r²SCAN+rVV10 run on β-Si3N4(0001) with mixed NH2 (6.0 per nm²) and NH (6.0 per nm²) termination, reaction N-H* + Mo(NtBu)2(NMe2)2 → N-Mo(NtBu)2(NMe2)* + HNMe2 (first ligand exchange), 1.50 nm² cell finished: length of the new Mo-N bond in the product = 1.97 Å